Simulation summary

compound & symmetry & case & functional & remark & result \\
\hline
Pd6NiAg & P4/mmm, #123 & neutral palladium monovacancy (VPd) (next to 4 Ag and 8 Pd), supercell size: 32 atoms & r2SCAN & - & density of states within about 0.4 eV of the Fermi energy 1.045 states/eV per atom; spin polarization P close to the Fermi level -40.63 %; net μ_spin per cell 10.34 μB; maximum atom-resolved spin moment 1.058 μB \\
La3YSb3Bi & Immm, #71 & - & r2SCAN & doubtful: the average over energy may be far from the value at the Fermi level itself, and can even change the other way & density of states within about 0.4 eV of the Fermi energy 0.122 states/eV per atom \\
Pt7PdGe2Si6 & Pm, #6 & neutral platinum interstitial (Pt(i)), supercell size: 32 atoms & PBEsol & - & density of states within about 0.4 eV of the Fermi energy 0.253 states/eV per atom \\
Hf2TiCN2 & P-3m1, #164 & - & PBEsol & - & density of states within about 0.4 eV of the Fermi energy 0.326 states/eV per atom \\
TaNiCuZn & F-43m, #216 & aluminum at the zinc position (AlZn), substituted fraction x = 1/8 & PBEsol & - & density of states within about 0.4 eV of the Fermi energy 0.397 states/eV per atom \\
ScNi4Ga & F-43m & Co substituting for Ni, 1 in 16 & PBEsol & - & density of states within about 0.4 eV of the Fermi energy 0.800 states/eV per atom \\
Ti5NbC2N4 & P3m1, #156 & neutral nitrogen monovacancy (VN) (site 2 of 4), supercell size: 48 atoms & r2SCAN & - & density of states within about 0.4 eV of the Fermi energy 0.341 states/eV per atom \\
TiMoAl6 & P4/mmm, #123 & - & SCAN & - & density of states within about 0.4 eV of the Fermi energy 0.286 states/eV per atom \\